Relaxed structures from a DFT study of these cases:
- tetrakis(dimethylamido)hafnium adsorbed on a full inhibitor layer of aniline (bound by aniline → C6H6N* + ½ H2; 3.7 per nm²) on bare Cu(110)
- the reaction Hf(NMe2)4 → C8H23HfN4* + H* (by C-H scission; Hf(NMe2)4 = tetrakis(dimethylamido)hafnium) at a full inhibitor layer of aniline (bound by aniline → C6H6N* + ½ H2; 3.7 per nm²) on bare Cu(110)
- the reaction [C6H5N]H* + Hf(NMe2)4 → [C6H5N]Hf(NMe2)3* + HNMe2 (Hf(NMe2)4 = tetrakis(dimethylamido)hafnium) at a full inhibitor layer of aniline (bound by aniline → C6H6N* + ½ H2; 3.7 per nm²) on bare Cu(110)
- the reaction Hf(NMe2)4 → Hf(NMe2)3* + NMe2* (Hf(NMe2)4 = tetrakis(dimethylamido)hafnium) at a full inhibitor layer of aniline (bound by aniline → C6H6N* + ½ H2; 3.7 per nm²) on bare Cu(110)
- tetrakis(dimethylamido)hafnium adsorbed on a full inhibitor layer of aniline (bound by aniline → C6H6N* + ½ H2; 3.7 per nm²), less one molecule per cell, on bare Cu(110)
- the reaction Hf(NMe2)4 → C8H23HfN4* + H* (by C-H scission; Hf(NMe2)4 = tetrakis(dimethylamido)hafnium) at a full inhibitor layer of aniline (bound by aniline → C6H6N* + ½ H2; 3.7 per nm²), less one molecule per cell, on bare Cu(110)
- the reaction Hf(NMe2)4 → Hf(NMe2)3* + NMe2* (Hf(NMe2)4 = tetrakis(dimethylamido)hafnium) at a full inhibitor layer of aniline (bound by aniline → C6H6N* + ½ H2; 3.7 per nm²), less one molecule per cell, on bare Cu(110)
- the reaction [C6H5N]H* + Hf(NMe2)4 → [C6H5N]Hf(NMe2)3* + HNMe2 (Hf(NMe2)4 = tetrakis(dimethylamido)hafnium) at a full inhibitor layer of aniline (bound by aniline → C6H6N* + ½ H2; 3.7 per nm²), less one molecule per cell, on bare Cu(110)

They can include metastable forms and reference structures, such as a clean host or a free molecule. Learned potentials proposed many of the starting structures, and made any amorphous part.

A slab (C26Cu72H42HfN7), relaxed in r2SCAN+rVV10 with the first 24 atoms held:
148
Lattice="10.07 0 0 0 10.6809 0 0 0 27.5" pbc="T T F"
Cu 1.259 1.78 6
Cu 3.776 1.78 6
Cu 6.294 1.78 6
Cu 8.811 1.78 6
Cu 1.259 5.34 6
Cu 3.776 5.34 6
Cu 6.294 5.34 6
Cu 8.811 5.34 6
Cu 1.259 8.901 6
Cu 3.776 8.901 6
Cu 6.294 8.901 6
Cu 8.811 8.901 6
Cu 0 0 7.259
Cu 2.518 0 7.259
Cu 5.035 0 7.259
Cu 7.552 0 7.259
Cu 0 3.56 7.259
Cu 2.518 3.56 7.259
Cu 5.035 3.56 7.259
Cu 7.552 3.56 7.259
Cu 0 7.121 7.259
Cu 2.518 7.121 7.259
Cu 5.035 7.121 7.259
Cu 7.552 7.121 7.259
Cu 1.257 1.786 8.483
Cu 3.78 1.771 8.483
Cu 6.295 1.764 8.499
Cu 8.807 1.779 8.487
Cu 1.257 5.341 8.478
Cu 3.779 5.344 8.485
Cu 6.295 5.348 8.488
Cu 8.81 5.348 8.494
Cu 1.257 8.89 8.484
Cu 3.785 8.903 8.494
Cu 6.295 8.912 8.506
Cu 8.804 8.897 8.478
Cu 5.044 3.545 9.729
Cu 7.549 3.562 9.738
Cu 2.515 10.676 9.728
Cu 10.067 10.673 9.72
Cu 5.039 0.01 9.83
Cu 7.558 0.001 9.808
Cu 2.519 3.549 9.76
Cu 10.061 3.564 9.772
Cu 2.529 7.124 9.762
Cu 5.041 7.135 9.787
Cu 7.542 7.131 9.786
Cu 10.062 7.12 9.786
Cu 1.259 1.781 10.986
Cu 3.78 1.779 11.012
Cu 6.304 1.753 11.038
Cu 8.828 1.797 11.024
Cu 1.252 5.35 10.96
Cu 3.775 5.298 10.978
Cu 8.805 5.345 11.027
Cu 6.28 5.363 11.027
Cu 1.276 8.862 11.021
Cu 3.787 8.945 11.016
Cu 8.809 8.895 10.982
Cu 6.27 8.948 11.067
Cu 2.508 0.01 12.127
Cu 5.045 3.557 12.129
Cu 7.549 3.564 12.134
Cu 0.04 10.669 12.101
Cu 2.519 3.535 12.232
Cu 2.507 7.027 12.2
Cu 4.966 7.118 12.237
Cu 7.504 7.15 12.222
Cu 7.606 0.049 12.299
Cu 0.011 3.565 12.26
Cu 0.012 7.098 12.264
Cu 5.051 0.071 12.435
N 1.283 3.838 13.769
N 3.704 7.296 13.765
H 3.43 8.255 13.939
H 3.496 1.986 13.967
H 1.432 4.827 13.958
H 0.813 1.249 14.086
H 7.308 2.319 14.111
H 4.986 5.027 14.16
C 7.451 8.114 14.236
H 5.142 2.56 14.268
C 7.788 6.756 14.32
H 6.408 8.413 14.274
C 8.451 9.126 14.307
H 3.026 10.111 14.343
N 8.056 10.452 14.255
H 8.859 0.372 14.449
C 9.145 6.366 14.403
C 9.788 8.716 14.427
N 4.896 0.466 14.495
H 9.396 5.319 14.512
H 7.005 6.019 14.458
C 0.066 7.353 14.475
H 0.501 9.467 14.496
C 4.382 1.842 14.602
H 1.092 7.072 14.687
H 8.795 2.975 14.802
C 0.998 1.769 15.029
C 7.717 2.845 14.989
C 1.275 3.144 14.976
H 7.262 3.851 15.01
C 3.818 6.626 14.98
C 3.875 10.256 15.048
C 4.561 5.441 15.076
H 4.309 9.273 15.26
H 4.09 2.087 15.633
Hf 6.5 0.323 16.023
H 3.45 10.651 15.977
H 2.642 8.034 16.126
C 1 1.088 16.236
N 7.457 2.11 16.204
C 1.543 3.803 16.186
H 1.769 4.865 16.169
C 3.252 7.136 16.166
H 0.787 0.024 16.254
H 5.392 3.939 16.335
C 4.794 4.841 16.3
H 5.924 7.697 16.636
N 7.228 9.316 16.945
H 7.589 7.237 17.002
C 6.799 7.973 17.228
H 9.073 2.948 17.269
C 1.28 1.749 17.428
C 7.994 2.792 17.362
C 1.551 3.114 17.387
C 3.489 6.526 17.392
H 9.277 9.062 17.425
H 7.53 3.783 17.494
C 4.276 5.384 17.473
H 8.684 0.038 17.555
N 5.268 0.702 17.657
C 8.401 9.669 17.713
H 5.508 2.77 17.894
H 4.74 9.342 17.851
C 4.962 1.942 18.334
H 3.89 2.182 18.294
H 7.806 2.212 18.268
H 1.771 3.653 18.301
H 3.057 6.958 18.288
H 6.534 7.843 18.29
H 1.278 1.213 18.369
H 4.471 4.913 18.429
C 4.613 10.297 18.362
H 3.53 10.477 18.454
H 8.243 9.532 18.795
H 5.239 1.888 19.4
H 5.006 10.181 19.386

A slab (C26Cu72H42HfN7), relaxed in r2SCAN+rVV10 with the first 24 atoms held:
148
Lattice="10.07 0 0 0 10.6809 0 0 0 27.5" pbc="T T F"
Cu 1.259 1.78 6
Cu 3.776 1.78 6
Cu 6.294 1.78 6
Cu 8.811 1.78 6
Cu 1.259 5.34 6
Cu 3.776 5.34 6
Cu 6.294 5.34 6
Cu 8.811 5.34 6
Cu 1.259 8.901 6
Cu 3.776 8.901 6
Cu 6.294 8.901 6
Cu 8.811 8.901 6
Cu 0 0 7.259
Cu 2.518 0 7.259
Cu 5.035 0 7.259
Cu 7.552 0 7.259
Cu 0 3.56 7.259
Cu 2.518 3.56 7.259
Cu 5.035 3.56 7.259
Cu 7.552 3.56 7.259
Cu 0 7.121 7.259
Cu 2.518 7.121 7.259
Cu 5.035 7.121 7.259
Cu 7.552 7.121 7.259
Cu 1.256 1.781 8.479
Cu 3.776 1.77 8.467
Cu 6.299 1.763 8.5
Cu 8.807 1.773 8.498
Cu 1.253 5.346 8.479
Cu 3.778 5.348 8.476
Cu 6.299 5.354 8.487
Cu 8.811 5.354 8.502
Cu 1.26 8.894 8.49
Cu 3.778 8.901 8.49
Cu 6.298 8.903 8.5
Cu 8.805 8.897 8.49
Cu 2.508 3.564 9.748
Cu 5.054 3.555 9.711
Cu 7.553 3.558 9.737
Cu 10.069 10.665 9.717
Cu 10.053 3.565 9.769
Cu -0.001 7.142 9.79
Cu 2.521 7.123 9.773
Cu 5.041 7.129 9.78
Cu 7.552 7.134 9.801
Cu 2.512 10.677 9.78
Cu 5.039 10.672 9.785
Cu 7.553 10.668 9.817
Cu 3.786 1.82 10.936
Cu 6.298 1.737 11.042
Cu 1.251 1.788 10.964
Cu 8.81 1.78 11.045
Cu 3.772 5.293 10.964
Cu 1.251 5.361 10.968
Cu 6.302 5.355 11.014
Cu 8.811 5.355 11.036
Cu 3.771 8.909 11.002
Cu 8.807 8.903 11.022
Cu 1.31 8.899 11.063
Cu 6.277 8.913 11.071
Cu 0.051 0.006 12.088
Cu 5.056 3.568 12.107
Cu 7.548 3.556 12.139
Cu 2.511 3.528 12.221
Cu 10.066 3.563 12.242
Cu 2.542 7.027 12.234
Cu 0.026 7.134 12.248
Cu 5.007 7.061 12.229
Cu 7.558 0.015 12.335
Cu 2.544 0.157 12.268
Cu 7.514 7.129 12.271
Cu 5.004 10.651 12.28
H 4.439 2.381 13.733
N 1.257 3.86 13.746
N 3.791 0.375 13.806
N 3.816 7.105 13.798
H 1.421 4.847 13.929
H 3.683 8.075 14.043
H 0.781 1.274 14.051
H 4.866 4.684 14.128
H 8.887 0.331 14.325
H 9.322 5.297 14.45
C 9.073 6.35 14.434
C 4.23 1.592 14.471
C 7.721 6.75 14.453
C 0.017 7.318 14.47
C 7.392 8.112 14.486
H 6.354 8.425 14.532
C 9.748 8.681 14.489
C 8.408 9.093 14.502
H 0.467 9.427 14.501
H 2.721 9.368 14.451
N 8.042 10.45 14.49
H 7.447 2.246 14.553
H 6.935 6.008 14.551
H 1.053 7.024 14.613
C 3.446 10.09 14.839
H 5.153 1.423 15.047
C 0.873 1.808 14.998
C 1.161 3.182 14.954
C 3.87 6.377 14.985
H 8.664 3.391 15.125
C 4.469 5.111 15.051
H 3.471 1.976 15.164
H 6.93 3.795 15.201
H 4.321 9.562 15.245
C 7.665 2.992 15.335
H 2.958 10.587 15.686
H 0.598 0.074 16.223
C 0.779 1.144 16.21
C 1.334 3.851 16.175
H 1.571 4.91 16.164
C 3.361 6.91 16.187
H 2.858 7.871 16.169
H 5.08 3.471 16.273
C 4.603 4.443 16.257
Hf 7.568 0.414 16.534
N 7.587 2.408 16.668
H 9.816 8.754 17.028
H 6.199 8.574 17.206
N 5.744 10.641 17.292
C 0.963 1.816 17.418
C 1.244 3.175 17.383
C 4.155 5.012 17.446
C 3.522 6.247 17.396
H 4.496 8.947 17.446
H 3.744 0.602 17.57
H 4.964 1.88 17.627
H 8.742 3.896 17.61
C 7.777 3.386 17.716
H 6.987 4.149 17.689
C 5.512 9.268 17.701
C 4.767 0.842 17.892
C 9.657 9.173 18.024
N 8.63 10.187 18.006
H 1.4 3.724 18.305
H 3.144 6.705 18.305
H 0.884 1.286 18.359
H 4.276 4.486 18.385
H 0.553 9.567 18.383
H 7.755 2.905 18.696
H 9.381 8.343 18.69
H 5.635 9.141 18.788
H 4.781 0.76 18.992
H 7.46 0.653 19.33
C 8.309 10.641 19.345
H 9.153 0.484 19.818
H 8.032 9.801 19.998

A slab (C26Cu72H42HfN7), relaxed in r2SCAN+rVV10 with the first 24 atoms held:
148
Lattice="10.07 0 0 0 10.6809 0 0 0 27.5" pbc="T T F"
Cu 1.259 1.78 6
Cu 3.776 1.78 6
Cu 6.294 1.78 6
Cu 8.811 1.78 6
Cu 1.259 5.34 6
Cu 3.776 5.34 6
Cu 6.294 5.34 6
Cu 8.811 5.34 6
Cu 1.259 8.901 6
Cu 3.776 8.901 6
Cu 6.294 8.901 6
Cu 8.811 8.901 6
Cu 0 0 7.259
Cu 2.518 0 7.259
Cu 5.035 0 7.259
Cu 7.552 0 7.259
Cu 0 3.56 7.259
Cu 2.518 3.56 7.259
Cu 5.035 3.56 7.259
Cu 7.552 3.56 7.259
Cu 0 7.121 7.259
Cu 2.518 7.121 7.259
Cu 5.035 7.121 7.259
Cu 7.552 7.121 7.259
Cu 1.257 1.78 8.48
Cu 3.776 1.769 8.468
Cu 6.299 1.762 8.501
Cu 8.807 1.772 8.499
Cu 1.253 5.346 8.48
Cu 3.778 5.349 8.477
Cu 6.299 5.355 8.487
Cu 8.812 5.354 8.502
Cu 1.26 8.894 8.49
Cu 3.778 8.902 8.491
Cu 6.298 8.904 8.501
Cu 8.805 8.897 8.491
Cu 2.508 3.564 9.747
Cu 5.055 3.555 9.71
Cu 7.554 3.558 9.736
Cu 10.069 10.665 9.718
Cu 10.054 3.565 9.769
Cu -0.001 7.143 9.79
Cu 2.521 7.124 9.773
Cu 5.041 7.13 9.782
Cu 7.553 7.136 9.8
Cu 2.513 10.677 9.782
Cu 5.04 10.672 9.787
Cu 7.554 10.669 9.817
Cu 3.787 1.821 10.937
Cu 6.3 1.738 11.042
Cu 1.251 1.788 10.965
Cu 8.811 1.78 11.046
Cu 3.772 5.293 10.963
Cu 1.251 5.36 10.968
Cu 6.302 5.355 11.012
Cu 8.813 5.354 11.035
Cu 3.772 8.91 11.004
Cu 8.807 8.905 11.024
Cu 1.311 8.899 11.064
Cu 6.278 8.914 11.076
Cu 0.052 0.006 12.091
Cu 5.057 3.569 12.106
Cu 7.549 3.558 12.137
Cu 2.511 3.529 12.22
Cu 10.068 3.561 12.243
Cu 2.542 7.024 12.232
Cu 0.023 7.132 12.247
Cu 5.006 7.06 12.231
Cu 7.561 0.018 12.337
Cu 2.545 0.158 12.271
Cu 7.515 7.124 12.27
Cu 5.006 10.659 12.283
H 4.407 2.4 13.734
N 1.259 3.858 13.749
N 3.795 0.383 13.81
N 3.812 7.11 13.797
H 1.424 4.845 13.93
H 3.674 8.081 14.039
H 0.785 1.27 14.061
H 4.877 4.697 14.128
H 8.886 0.338 14.331
H 9.324 5.306 14.438
C 9.075 6.358 14.43
C 4.229 1.603 14.472
C 7.722 6.758 14.46
C 0.018 7.328 14.466
C 7.393 8.119 14.501
C 9.748 8.69 14.492
C 8.408 9.101 14.51
H 0.466 9.438 14.504
H 2.724 9.379 14.457
N 8.041 10.457 14.502
H 7.467 2.27 14.552
H 6.938 6.015 14.56
H 1.055 7.035 14.606
H 6.355 8.431 14.551
C 3.458 10.094 14.842
H 5.167 1.448 15.027
C 0.886 1.807 15.007
C 1.175 3.181 14.957
C 3.873 6.385 14.985
C 4.48 5.124 15.051
H 3.479 1.972 15.182
H 8.691 3.398 15.15
H 6.96 3.823 15.199
H 4.334 9.558 15.234
C 7.684 3.01 15.341
H 2.982 10.589 15.697
H 0.615 0.078 16.239
C 0.798 1.147 16.221
C 1.362 3.852 16.175
H 1.601 4.91 16.16
C 3.365 6.918 16.187
H 2.852 7.874 16.169
H 5.111 3.493 16.276
C 4.627 4.462 16.259
Hf 7.55 0.432 16.537
N 7.585 2.425 16.673
H 9.784 8.774 17.022
H 6.176 8.593 17.236
N 5.725 10.662 17.296
C 0.994 1.822 17.426
C 1.28 3.18 17.386
C 4.18 5.031 17.448
C 3.537 6.261 17.398
H 4.472 8.974 17.462
H 3.723 0.626 17.557
H 4.943 1.906 17.608
H 8.77 3.891 17.611
C 7.794 3.4 17.719
H 7.022 4.18 17.692
C 5.488 9.295 17.719
C 4.745 0.87 17.883
C 9.629 9.184 18.021
N 8.613 10.21 18.013
H 1.448 3.731 18.305
H 3.16 6.718 18.307
H 0.917 1.294 18.369
H 4.313 4.511 18.39
H 0.528 9.562 18.387
H 7.763 2.922 18.7
H 9.339 8.35 18.678
H 5.605 9.18 18.809
H 4.751 0.798 18.983
H 7.446 0.664 19.351
C 8.297 10.655 19.357
H 9.143 0.497 19.829
H 8.027 9.809 20.005

A slab (C26Cu72H42HfN7), relaxed in r2SCAN+rVV10 with the first 24 atoms held:
148
Lattice="10.07 0 0 0 10.6809 0 0 0 27.5" pbc="T T F"
Cu 1.259 1.78 6
Cu 3.776 1.78 6
Cu 6.294 1.78 6
Cu 8.811 1.78 6
Cu 1.259 5.34 6
Cu 3.776 5.34 6
Cu 6.294 5.34 6
Cu 8.811 5.34 6
Cu 1.259 8.901 6
Cu 3.776 8.901 6
Cu 6.294 8.901 6
Cu 8.811 8.901 6
Cu 0 0 7.259
Cu 2.518 0 7.259
Cu 5.035 0 7.259
Cu 7.552 0 7.259
Cu 0 3.56 7.259
Cu 2.518 3.56 7.259
Cu 5.035 3.56 7.259
Cu 7.552 3.56 7.259
Cu 0 7.121 7.259
Cu 2.518 7.121 7.259
Cu 5.035 7.121 7.259
Cu 7.552 7.121 7.259
Cu 1.252 1.79 8.483
Cu 3.779 1.774 8.478
Cu 6.3 1.767 8.502
Cu 8.807 1.774 8.504
Cu 1.256 5.345 8.482
Cu 8.81 5.34 8.502
Cu 3.779 5.351 8.485
Cu 6.294 5.355 8.49
Cu 1.258 8.885 8.491
Cu 3.781 8.897 8.527
Cu 6.299 8.904 8.505
Cu 8.805 8.892 8.489
Cu 5.049 3.555 9.718
Cu 7.549 3.558 9.748
Cu 0.001 10.667 9.729
Cu 2.511 10.677 9.719
Cu 5.037 0 9.772
Cu 2.513 3.559 9.753
Cu 10.064 3.561 9.784
Cu 2.529 7.121 9.785
Cu 5.038 7.136 9.803
Cu 7.547 7.12 9.794
Cu 10.061 7.112 9.792
Cu 7.555 10.678 9.826
Cu 1.265 1.766 10.992
Cu 3.78 1.803 10.98
Cu 8.823 1.793 11.045
Cu 1.26 5.348 10.977
Cu 3.778 5.295 10.977
Cu 8.815 5.338 11.046
Cu 6.294 5.353 11.025
Cu 1.263 8.851 11.027
Cu 8.8 8.894 11.001
Cu 6.298 1.741 11.053
Cu 3.779 8.916 11.078
Cu 6.274 8.93 11.057
Cu 5.06 3.557 12.121
Cu 0.023 10.668 12.104
Cu 2.491 0.016 12.155
Cu 2.551 3.508 12.23
Cu 7.559 3.556 12.158
Cu 7.505 7.144 12.24
Cu 4.999 0.086 12.336
Cu 0.037 3.551 12.275
Cu 2.523 7.004 12.257
Cu 0.014 7.098 12.274
Cu 4.985 7.067 12.265
Cu 7.568 0.039 12.352
H 3.711 9.703 12.693
N 1.349 3.817 13.762
N 3.761 7.184 13.834
H 1.499 4.803 13.961
H 0.918 1.208 14.066
H 5.787 1.69 14.118
H 5.005 4.845 14.067
H 3.55 8.144 14.088
H 3.95 1.548 14.187
C 4.92 1.058 14.301
C 7.784 6.73 14.338
C 7.423 8.086 14.289
H 6.377 8.376 14.338
N 8.009 10.437 14.346
H 7.903 2.26 14.369
C 9.145 6.357 14.4
C 8.413 9.107 14.365
H 8.838 0.34 14.485
H 9.411 5.311 14.484
H 7.013 5.977 14.46
C 0.056 7.355 14.483
C 9.759 8.711 14.454
H 0.464 9.47 14.52
H 1.089 7.086 14.678
H 3.17 9.925 14.838
C 1.058 1.738 15.011
C 1.336 3.112 14.964
C 4.604 5.219 15.012
C 3.892 6.428 15
N 5.051 0.091 15.22
H 7.313 3.735 15.153
C 7.967 2.855 15.288
H 8.995 3.225 15.358
C 3.829 10.168 15.688
H 0.694 0.026 16.245
C 0.933 1.084 16.227
H 5.415 3.618 16.169
C 1.54 3.782 16.18
C 4.849 4.543 16.195
H 1.776 4.84 16.163
C 3.357 6.87 16.226
H 2.725 7.75 16.241
H 3.271 0.173 16.331
H 4.057 9.27 16.257
Hf 6.846 0.191 16.444
N 7.596 2.091 16.461
H 6.219 8.104 16.888
H 7.772 7.272 16.987
H 4.507 1.979 17.176
C 1.123 1.761 17.427
C 1.44 3.115 17.389
C 4.4 5.047 17.413
C 3.636 6.207 17.414
C 7.174 8.081 17.431
N 7.849 9.36 17.37
H 7.22 3.835 17.603
C 7.783 2.891 17.661
H 9.832 8.691 17.674
H 8.84 3.15 17.801
N 5.642 0.457 18.104
C 4.632 1.491 18.144
C 9.076 9.358 18.123
H 9.497 10.363 18.171
H 1.607 3.662 18.31
H 4.617 4.527 18.336
H 3.237 6.597 18.345
H 3.649 1.091 18.436
H 1.035 1.244 18.375
H 7.443 2.342 18.541
H 6.942 7.792 18.468
H 4.885 2.271 18.881
H 8.917 9.011 19.156
H 6.463 9.717 19.412
C 5.66 10.45 19.375
H 4.705 9.934 19.572
H 5.809 0.476 20.207

A slab (C26Cu72H42HfN7), relaxed in r2SCAN+rVV10 with the first 24 atoms held:
148
Lattice="10.07 0 0 0 10.6809 0 0 0 27.5" pbc="T T F"
Cu 1.259 1.78 6
Cu 3.776 1.78 6
Cu 6.294 1.78 6
Cu 8.811 1.78 6
Cu 1.259 5.34 6
Cu 3.776 5.34 6
Cu 6.294 5.34 6
Cu 8.811 5.34 6
Cu 1.259 8.901 6
Cu 3.776 8.901 6
Cu 6.294 8.901 6
Cu 8.811 8.901 6
Cu 0 0 7.259
Cu 2.518 0 7.259
Cu 5.035 0 7.259
Cu 7.552 0 7.259
Cu 0 3.56 7.259
Cu 2.518 3.56 7.259
Cu 5.035 3.56 7.259
Cu 7.552 3.56 7.259
Cu 0 7.121 7.259
Cu 2.518 7.121 7.259
Cu 5.035 7.121 7.259
Cu 7.552 7.121 7.259
Cu 1.254 1.79 8.485
Cu 3.776 1.781 8.483
Cu 6.301 1.774 8.498
Cu 8.809 1.779 8.503
Cu 1.253 5.339 8.482
Cu 3.778 5.342 8.488
Cu 6.297 5.348 8.492
Cu 8.811 5.342 8.5
Cu 1.255 8.888 8.484
Cu 3.779 8.897 8.486
Cu 6.301 8.904 8.497
Cu 8.806 8.898 8.486
Cu 2.51 0.001 9.735
Cu 5.036 0.011 9.748
Cu 5.049 3.556 9.731
Cu 7.55 3.56 9.746
Cu 0.001 10.675 9.726
Cu 7.555 0.007 9.825
Cu 2.513 3.56 9.762
Cu 10.063 3.561 9.791
Cu 2.523 7.111 9.767
Cu 5.047 7.124 9.78
Cu 7.549 7.124 9.791
Cu 10.058 7.118 9.787
Cu 1.267 1.764 11.001
Cu 3.773 1.806 10.997
Cu 3.787 5.306 10.996
Cu 8.809 5.341 11.044
Cu 1.266 5.357 10.98
Cu 6.288 5.365 11.046
Cu 1.274 8.866 11.016
Cu 3.771 8.908 10.96
Cu 6.278 8.941 11.04
Cu 8.8 8.909 10.993
Cu 6.295 1.742 11.052
Cu 8.825 1.784 11.057
Cu 5.059 3.541 12.145
Cu 7.554 3.554 12.148
Cu 0.034 10.656 12.106
Cu 4.962 0.016 12.227
Cu 2.55 3.53 12.235
Cu 2.533 7.056 12.233
Cu 4.983 7.148 12.234
Cu 7.515 7.168 12.239
Cu 2.53 10.672 12.19
Cu 0.039 3.561 12.274
Cu 0.016 7.106 12.256
Cu 7.535 0.046 12.37
H 3.714 10.383 13.271
N 1.331 3.858 13.772
N 3.765 7.387 13.797
H 1.509 4.843 13.956
H 3.529 8.362 13.973
H 0.739 1.304 14.118
H 5.118 5.135 14.149
C 7.857 6.811 14.333
C 7.444 8.149 14.33
H 7.562 2.35 14.395
H 9.537 5.452 14.443
H 7.119 6.027 14.448
C 9.235 6.488 14.366
H 6.387 8.393 14.376
C 8.393 9.204 14.406
N 7.94 10.521 14.425
H 8.77 0.443 14.459
C 0.105 7.524 14.454
C 9.753 8.863 14.462
H 0.429 9.65 14.534
H 1.152 7.292 14.62
H 3.633 1.635 14.739
H 5.334 2.407 14.723
H 9.024 3.213 14.864
C 4.684 1.586 15.017
C 1.087 1.788 15.032
C 1.446 3.144 14.961
C 3.932 6.71 15.002
H 7.437 3.963 15.112
C 4.717 5.546 15.076
C 7.988 3.01 15.164
H 3.34 10.248 15.53
N 5.161 0.616 15.699
H 4.782 9.255 15.856
C 1.905 3.763 16.135
H 2.18 4.811 16.105
C 4.284 10.203 16.074
C 1.178 1.091 16.227
C 3.38 7.19 16.206
H 2.718 8.05 16.177
H 0.868 0.052 16.269
H 5.659 4.093 16.325
C 5.02 4.968 16.297
N 7.899 2.42 16.486
Hf 7.198 0.535 16.608
H 7.019 8.167 16.923
H 8.717 7.709 17.078
H 4.096 10.243 17.15
C 2.019 3.051 17.318
C 1.656 1.71 17.379
H 9.434 3.556 17.389
C 3.695 6.608 17.427
C 8.372 3.317 17.52
H 7.812 4.264 17.505
C 4.536 5.503 17.488
C 7.929 8.347 17.506
N 8.292 9.747 17.504
H 5.385 2.675 17.751
H 2.392 3.557 18.201
H 0.204 9.52 18.221
H 1.735 1.158 18.308
H 3.276 7.024 18.337
N 6.174 0.831 18.384
H 4.796 5.054 18.439
H 9.535 0.422 18.509
H 8.237 2.857 18.501
H 7.731 7.985 18.527
C 9.328 10.031 18.469
H 4.23 1.65 18.606
C 5.286 1.96 18.566
H 6.668 9.736 19.39
H 5.502 2.488 19.508
H 9.041 9.703 19.48
C 6.008 10.595 19.49
H 4.972 10.221 19.561
H 6.224 0.406 20.451

A slab (C26Cu72H42HfN7), relaxed in r2SCAN+rVV10 with the first 24 atoms held:
148
Lattice="10.07 0 0 0 10.6809 0 0 0 27.5" pbc="T T F"
Cu 1.259 1.78 6
Cu 3.776 1.78 6
Cu 6.294 1.78 6
Cu 8.811 1.78 6
Cu 1.259 5.34 6
Cu 3.776 5.34 6
Cu 6.294 5.34 6
Cu 8.811 5.34 6
Cu 1.259 8.901 6
Cu 3.776 8.901 6
Cu 6.294 8.901 6
Cu 8.811 8.901 6
Cu 0 0 7.259
Cu 2.518 0 7.259
Cu 5.035 0 7.259
Cu 7.552 0 7.259
Cu 0 3.56 7.259
Cu 2.518 3.56 7.259
Cu 5.035 3.56 7.259
Cu 7.552 3.56 7.259
Cu 0 7.121 7.259
Cu 2.518 7.121 7.259
Cu 5.035 7.121 7.259
Cu 7.552 7.121 7.259
Cu 1.26 1.788 8.503
Cu 3.778 1.78 8.504
Cu 6.289 1.777 8.494
Cu 8.812 1.783 8.492
Cu 1.261 5.331 8.491
Cu 3.773 5.329 8.502
Cu 6.291 5.342 8.481
Cu 8.815 5.335 8.484
Cu 1.261 8.903 8.479
Cu 3.78 8.903 8.494
Cu 6.29 8.904 8.488
Cu 8.812 8.905 8.451
Cu 2.523 0.017 9.737
Cu 5.038 3.551 9.749
Cu 7.548 3.561 9.73
Cu 7.551 7.109 9.749
Cu 0.004 0.015 9.758
Cu 5.044 0.016 9.817
Cu 7.551 0.021 9.759
Cu 2.515 3.529 9.814
Cu 10.067 3.551 9.785
Cu 2.524 7.12 9.766
Cu 5.024 7.109 9.789
Cu 10.069 7.129 9.752
Cu 8.786 8.915 10.894
Cu 6.303 1.772 11.038
Cu 3.752 5.316 11.026
Cu 1.257 5.374 10.981
Cu 6.275 5.382 11.033
Cu 8.816 5.366 11.008
Cu 1.285 8.901 10.977
Cu 3.8 8.936 10.986
Cu 6.281 8.873 10.972
Cu 1.242 1.749 11.063
Cu 3.801 1.759 11.088
Cu 8.831 1.785 11.069
Cu 5.04 3.586 12.136
Cu 7.575 3.596 12.108
Cu 2.543 10.67 12.15
Cu 7.559 0.023 12.223
Cu 2.505 7.122 12.223
Cu 7.533 7.148 12.201
Cu 0.005 7.181 12.192
Cu 10.051 10.569 12.219
Cu 2.503 3.515 12.314
Cu 10.062 3.611 12.259
Cu 4.967 7.112 12.304
Cu 5.13 10.562 12.417
N 1.219 4.023 13.762
N 3.656 7.563 13.783
H 3.555 8.574 13.834
H 1.357 5.026 13.862
H 5.027 1.986 14.048
H 5.614 3.68 14.028
N 6.441 10.376 14.001
C 7.289 8.04 14.103
C 7.469 9.481 14.053
C 8.395 7.175 14.232
C 9.735 7.674 14.24
C 8.844 9.956 14.159
H 0.751 1.48 14.256
H 7.28 1.923 14.258
C 9.924 9.069 14.285
H 3.81 0.102 14.372
H 8.985 0.322 14.423
H 6.293 7.692 14.366
H 8.231 6.134 14.491
H 0.843 9.46 14.499
C 5.508 2.761 14.645
H 4.492 5.21 14.626
H 0.467 7.034 14.599
H 8.101 3.949 14.676
C 0.926 3.473 15.008
C 0.669 2.103 15.146
N 6.829 2.315 15.092
C 3.468 7.028 15.06
H 3.081 1.506 15.173
C 3.377 0.458 15.318
C 3.984 5.771 15.401
H 4.867 3.007 15.491
C 7.639 3.464 15.547
H 2.441 10.59 15.487
H 2.36 8.707 15.821
H 7.002 4.189 16.053
H 1.063 5.335 16.083
C 2.781 7.739 16.06
Hf 6.311 0.252 16.204
H 8.413 3.133 16.231
C 0.856 4.272 16.16
N 4.296 0.282 16.415
C 0.372 1.556 16.383
H 0.208 0.487 16.466
C 3.868 5.286 16.695
H 8.724 7.97 16.727
H 6.407 7.146 16.847
H 4.273 4.314 16.947
N 7.004 9.171 16.974
H 5.096 8.301 17.13
H 9.044 9.682 17.063
C 8.375 8.848 17.288
H 5.777 3.034 17.379
C 0.563 3.716 17.397
C 2.671 7.248 17.353
C 6.136 8.08 17.366
C 0.316 2.352 17.524
C 3.619 0.482 17.686
C 3.231 6.022 17.689
H 3.179 1.488 17.761
H 2.792 10.445 17.799
N 6.748 1.265 17.971
H 2.153 7.837 18.102
C 6.305 2.616 18.234
H 0.53 4.359 18.27
H 6.21 7.879 18.446
H 8.497 8.609 18.356
H 4.312 0.341 18.515
H 0.086 1.916 18.488
H 7.137 3.297 18.48
H 3.155 5.632 18.696
H 5.607 2.643 19.086
H 7.604 10.374 19.079
C 7.273 0.719 19.206
H 8.12 1.315 19.584
H 6.509 0.733 20.002
